Simulation summary

According to r²SCAN+rVV10, the reaction BuSH → SBu* + H* (by S-H scission; BuSH = butanethiol) on a-InGaZnO$_4$ with an OH site density of 6.9 sites/nm² (surface cell area 1.16 nm²) (remark: not checked against measurements; one patch of a glass that a learned potential made; the slab has a lower form) has an E(adsorbed products) − E(separated reactants) of -1.76 eV.

According to PBEsol at r²SCAN's lattice, a carbon–phosphorus defect pair (C$_{\mathrm{Si}}$–P$_{\mathrm{Si}}$) in low quartz (O$_2$Si) (charge +1, C1 symmetry, local vibrational mode: the 2nd highest of 4) (remark: its lab check passed, but had no case like this) has a harmonic vibrational frequency of 1488 1/cm.

According to HSE06 on r²SCAN+rVV10 geometries, a free-standing (110) film of 6 cation layers cut from tetragonal (P42/nmc) HfO2 (indexed on a 3.6 × 3.6 × 5.2 Å cell, with 2 H2O taken up on each face per 26 Å² cell) (remark: not checked against measurements) has a ΔE$_{bulk}$ of the parent phase relative to the m-phase (P21/c) of 154.7 meV per cation.

According to rev-vdW-DF2, SiH3OC(CH3)(CHC(CH3)(O)) adsorbed on Ru(10-11) (remark: this method missed its lab check; a lower, chelated state may have been missed; some starts fell apart, so it may be short-lived) has an energy of adsorption (negative = exothermic) of -1.14 eV and a formation energy ΔE$_f$ with respect to gaseous CH$_4$, H$_2$O, SiH$_4$ and H$_2$ of 4.00 eV.